DFT results

Compound, Space group, Theory, Electron density-of-states effective mass [m₀], Effective electron mass mn* in the direction of lowest mass [m₀], Largest principal value of the conduction-band effective mass tensor [m₀], Interband spacing to the next-higher band at the electron band edge [eV], "m*_DOS,h [m₀]", Hole effective mass in the lightest direction [m₀]
Sr2CoSeO6, "Fm-3m, cubic", r2SCAN, 0.33, 0.34, 0.34, 0.96, 12.53, 5.92
SrO2, "I4/mmm, tetragonal", r2SCAN, 0.704, 0.456, 1.702, 0.86, 5.897, 1.413